DFT results

Compound; Symmetry; Case; Theory; Remark; Result
Ni(iPr-dad)2 adsorbed on Ni/Si-terminated NiSi(111) precovered with 13.0 Si per nm²; -; 1.54 nm² cell, iPr-dad: 1,4-diisopropyl-1,4-diazabutadiene; optB88-vdW//rev-vdW-DF2; "the same calculation in rev-vdW-DF2 missed its lab check on clean surfaces; the search may have missed a lower arrangement of the layer; it binds differently on the clean surface"; ΔΔE_ads vs. clean surface (positive = weaker binding) 0.56 eV
bare TiN(100); -; "reaction Mo(NtBu)2(NMe2)2 → Mo(NtBu)2(NMe2)* + NMe2* (Mo(NtBu)2(NMe2)2 = bis(tert-butylimido)bis(dimethylamido)molybdenum) at a full inhibitor layer of acetic acid (bound by AcOH → C2H3O2* + ½ H2; 5.6 per nm²), less one molecule per cell,, 1.78 nm² cell, gas at 10 Pa"; transition-state theory on r2SCAN+rVV10; "not checked against measurements; a structure isn't fully relaxed; from a constrained structure, not a true saddle; with estimated vibrations"; "E_a(from adsorbed state, 250 °C) in the Arrhenius rate law 2.07 eV; log10 of the frequency factor for reaction of the adsorbed molecule in s⁻¹ at 250 °C 8.6; decadic logarithm of the rate coefficient in s⁻¹ for reaction out of the adsorbed state at 250 °C -11.3; lg(k_rev/s⁻¹), T = 250 °C 2.1; lg(r_f / s⁻¹) per site, reverse reaction excluded, T = 250 °C -17.1"
gaseous Ru(CO)3(N2); -; name: tricarbonyl(dinitrogen)ruthenium; ωB97X-D3(BJ); -; "Hirshfeld charge of the ruthenium atom 0.15 e; least positive net Hirshfeld charge on one coordinated CO -0.09 e; most positive Hirshfeld charge on a single CO ligand -0.05 e; Hirshfeld charge on the dinitrogen ligand 0.08 e"
clean (110) surface of tungsten; -; reaction Hf(NO3)4 → HfN3O10* + O* + NO* (in which further bonds part too), 1.13 nm² surface unit cell; optB88-vdW//r2SCAN+rVV10; "not checked against measurements; other bonds change too"; reaction energy with the products still adsorbed, referenced to the separated reactants -10.83 eV
wurtzite gallium(III) nitride; P63mc, no. 186; F_i defect, total magnetic moment 0 μB for q = +1 and 1 μB for q = 0; r²SCAN; "one charge is never the lowest (negative U); one vibration describes it poorly; such values missed their lab check"; "effective harmonic phonon energy of the q = +1 potential energy curve in the +1/0 configuration coordinate diagram 30 meV; effective harmonic phonon energy of the q = 0 potential energy curve in the +1/0 configuration coordinate diagram 31 meV"
gaseous Ru(dmbd)(CO)2; -; name: dicarbonyl(2,3-dimethylbutadiene)ruthenium; ωB97X-D3(BJ); -; zero-point vibrational energy (ZPVE) 4.409 eV
Ru monomer at an A step (square microfacet) on Pt(111); -; -; r2SCAN+rVV10; "this method missed its lab check on metal adatoms; the adatom is metastable, as it's lower once it enters or rearranges the surface; the slab's magnetism may be an artefact"; adsorption energy at the step foot, relative to the free atom (negative = bound) -5.826 eV
a free-standing (110) film of 8 cation layers cut from polar orthorhombic (Pca21) HfO2; -; polar axis c, in-plane lattice relaxed, with areas as cut, bare; HSE06 on r2SCAN+rVV10 geometries; "not checked against measurements; the k-mesh can miss a band edge"; "mean ionization potential (IP) of the top and bottom surfaces 6.66 eV; mean electron affinity of the two faces 1.44 eV; computed bandgap energy (counting any surface states) 5.2 eV"
gaseous V(OiPr)2⁻; -; triplet, anion of: diisopropoxovanadium; ωB97M-V//ωB97X-D3(BJ); -; electronic spin-state splitting E_quintet − E_triplet 0.50 eV
polar orthorhombic (Pca21) Hf0.5Zr0.5O2 with Gd on 3.12% of the cation sites and Ta on 3.12% of the cation sites; -; stress-free, one quasi-random Hf15Zr15GdTaO64 cell; DFT-LDA; not checked against measurements; mean high-frequency relative permittivity 5.34
gaseous SO2Br2; -; name: dibromodioxosulfur; r2SCAN-D4//ωB97X-D3(BJ); not checked against measurements; "vertical ionization energy 10.90 eV; adiabatic ionisation energy 10.72 eV; vertical electron affinity (VEA) 1.71 eV; AEA 3.32 eV; anion vertical electron detachment energy (VEDE) 4.18 eV"
baddeleyite (zirconium dioxide); -; (V_Zr–V_O) defect complex, charge -3, spin 1/2, on the O site with 3 Zr at a mean 2.09 Å, about C1 symmetry, nucleus: O with 4 Zr at 2.11 to 2.30 Å, 2.11 Å from the atom with the most spin; PBEsol on HSE06 geometries; -; "¹⁷O isotropic hyperfine coupling constant -2.69 MHz; ¹⁷O anisotropic HFCC A_aniso (A∥ = A_iso + 2A_aniso) -1.79 MHz; ¹⁷O quadrupole coupling constant -0.88 MHz; spin density integrated over the atom's Voronoi cell 0.013 electrons"
InGaZnO4 (amorphous); -; "In atom (bonded to 5 O and 1 H; to 5 O without the defect; 2.39 Å from the defect) at an O vacancy holding two H (charge +2; as one H on metal and a hydroxyl; the missing O was bonded to 1 In, 1 Ga and 1 Zn; nearest metals Ga at 1.8 Å, In at 2.4 Å, Zn at 2.5 Å, Zn at 3.0 Å and Ga at 3.6 Å)"; r²SCAN; "not checked against measurements; a learned potential made the glass; without the cell's charged background, about 0.2 eV higher per unit of positive charge; with the core hole its sign may differ"; "In 1s binding energy shift in the initial-state approximation, relative to the In mean in the pristine film 0.92 eV; initial-state In 1s core-level binding energy shift relative to the same atom in the defect-free structure 0.54 eV"
pristine rhodium (111) substrate; -; "surface Rh atom (bonded to H and 9 Rh; level with the adsorbate-free surface's top heavy atom; one of 6 alike) beside reacted SiH3Cl (split into ClSi (on Rh) and 3 × H (on Rh)), 1.01 nm⁻² coverage"; r2SCAN+rVV10; other products may be lower; "interatomic distance between bonded Rh and H atoms 1.87 Å; smallest bonded Rh–Rh distance 2.61 Å; maximum bond distance r_max(Rh–Rh) 2.74 Å"
TiN(001)/amorphous HfO2/TiN(001); -; "added O atom (bonded to 5 Ti at 2.05 to 2.26 Å; in the electrode's outer plane) at O on N's site (in the electrode's outer plane) in a stack"; PBEsol ΔSCF on r2SCAN geometries; "atoms' shifts narrowly missed their lab check; one small model of the interface; the stack has a lower, rebuilt form; the shift's zero is unsure by a few tenths of an eV"; "O 1s core-level shift relative to the mean binding energy 3 to 5.5 Å from the metal in defect-free amorphous HfO2 -0.60 eV; frozen-orbital (initial-state) contribution to the O 1s BE shift relative to the mean line of defect-free amorphous HfO2 at 3–5.5 Å from the metal 0.15 eV; final-state (screening) contribution to the O 1s binding-energy shift with respect to the mean peak position 3–5.5 Å from the metal in amorphous HfO2 without the defect -0.75 eV"
gas-phase dissociative ionization e⁻ + MoMe(CO)3 → Mo(CO)3⁺ + CH3 + 2 e⁻; -; -; CCSD(T)//ωB97X-D3(BJ); not checked against measurements; thermodynamic energy threshold E_thr at 0 K 9.68 eV